{"compound": "gas-phase reaction WCl2(NH2)4 → WCl(NH2)4 + Cl", "method": "a collision-limit estimate on PBE0-D3(BJ)", "remark": "not checked against measurements", "log10 of an upper bound on the high-pressure rate constant in s⁻¹ (200 °C)": -8.9, "log10 of an upper bound on the high-pressure rate constant in s⁻¹ (300 °C)": -4.2, "log10 of an upper bound on the high-pressure rate constant in s⁻¹ (400 °C)": -1.0}
{"compound": "gas-phase reaction Pt(CO)3(NMe3) → Pt(CO)2(NMe3) + CO", "method": "a collision-limit estimate on ωB97M(2)//PBE0-D3(BJ)", "remark": "not checked against measurements; at the collision or kT/h limit", "log10 of an upper bound on the high-pressure rate constant in s⁻¹ (400 °C)": 13.1}
{"compound": "gas-phase reaction TiF4(py) → TiF4 + pyridine", "system": "py: pyridine", "method": "a collision-limit estimate on ωB97M-V//PBE0-D3(BJ)", "remark": "not checked against measurements", "log10 of an upper bound on the high-pressure rate constant in s⁻¹ (200 °C)": 8.6, "log10 of an upper bound on the high-pressure rate constant in s⁻¹ (300 °C)": 10.1, "log10 of an upper bound on the high-pressure rate constant in s⁻¹ (400 °C)": 11.2}
{"compound": "gas-phase reaction Pd(dmap)2 → Pd(dmap) + dmap", "system": "dmap: 1-dimethylamino-2-propoxo", "method": "a collision-limit estimate on PBE0-D3(BJ)", "remark": "not checked against measurements", "log10 of an upper bound on the high-pressure rate constant in s⁻¹ (200 °C)": -19.0, "log10 of an upper bound on the high-pressure rate constant in s⁻¹ (300 °C)": -11.7, "log10 of an upper bound on the high-pressure rate constant in s⁻¹ (400 °C)": -6.6}
{"compound": "gas-phase reaction ZnCl2(PH3) → ZnCl2 + PH3", "method": "a collision-limit estimate on ωB97M(2)//PBE0-D3(BJ)", "remark": "not checked against measurements", "log10 of an upper bound on the high-pressure rate constant in s⁻¹ (200 °C)": 11.2, "log10 of an upper bound on the high-pressure rate constant in s⁻¹ (300 °C)": 11.9, "log10 of an upper bound on the high-pressure rate constant in s⁻¹ (400 °C)": 12.4}
{"compound": "the gas-phase reaction SnCl(OH)3 → Sn(OH)3 + Cl", "method": "a collision-limit estimate on PBE0-D3(BJ)", "remark": "not checked against measurements", "log10 of an upper bound on the high-pressure rate constant in s⁻¹ (200 °C)": -23.1, "log10 of an upper bound on the high-pressure rate constant in s⁻¹ (300 °C)": -16.2, "log10 of an upper bound on the high-pressure rate constant in s⁻¹ (400 °C)": -11.4}
{"compound": "gas-phase reaction SnF3Cl → SnF3 + Cl", "method": "a collision-limit estimate on ωB97M-V//PBE0-D3(BJ)", "remark": "not checked against measurements", "log10 of an upper bound on the high-pressure rate constant in s⁻¹ (200 °C)": -21.6, "log10 of an upper bound on the high-pressure rate constant in s⁻¹ (300 °C)": -14.9, "log10 of an upper bound on the high-pressure rate constant in s⁻¹ (400 °C)": -10.2}
{"compound": "the gas-phase reaction P(OH)2 → P(OH) + OH", "method": "a collision-limit estimate on ωB97M(2)//PBE0-D3(BJ)", "remark": "not checked against measurements", "log10 of an upper bound on the high-pressure rate constant in s⁻¹ (200 °C)": -27.0, "log10 of an upper bound on the high-pressure rate constant in s⁻¹ (300 °C)": -19.4, "log10 of an upper bound on the high-pressure rate constant in s⁻¹ (400 °C)": -14.0}
{"compound": "gas-phase reaction HfCl3(NHtBu) → HfCl3 + NHtBu", "method": "a collision-limit estimate on PBE0-D3(BJ)", "remark": "not checked against measurements", "log10 of an upper bound on the high-pressure rate constant in s⁻¹ (200 °C)": -26.8, "log10 of an upper bound on the high-pressure rate constant in s⁻¹ (300 °C)": -18.7, "log10 of an upper bound on the high-pressure rate constant in s⁻¹ (400 °C)": -13.0}
{"compound": "gas-phase reaction AlCl2(OtBu) → AlCl(OtBu) + Cl", "method": "a collision-limit estimate on CCSD(T)//PBE0-D3(BJ)", "remark": "not checked against measurements", "log10 of an upper bound on the high-pressure rate constant in s⁻¹ (200 °C)": -36.6, "log10 of an upper bound on the high-pressure rate constant in s⁻¹ (300 °C)": -27.3, "log10 of an upper bound on the high-pressure rate constant in s⁻¹ (400 °C)": -20.7}
{"compound": "gas-phase reaction BH2(OEt) → BH2 + OEt", "method": "a collision-limit estimate on r2SCAN-D4//PBE0-D3(BJ)", "remark": "not checked against measurements", "log10 of an upper bound on the high-pressure rate constant in s⁻¹ (200 °C)": -42.1, "log10 of an upper bound on the high-pressure rate constant in s⁻¹ (300 °C)": -31.4, "log10 of an upper bound on the high-pressure rate constant in s⁻¹ (400 °C)": -23.9}
{"compound": "gas-phase reaction Bi(NMe2)3 → Bi(NMe2)2 + NMe2", "method": "a collision-limit estimate on ωB97M(2)//PBE0-D3(BJ)", "remark": "not checked against measurements", "log10 of an upper bound on the high-pressure rate constant in s⁻¹ (200 °C)": -1.4, "log10 of an upper bound on the high-pressure rate constant in s⁻¹ (300 °C)": 2.4, "log10 of an upper bound on the high-pressure rate constant in s⁻¹ (400 °C)": 5.0}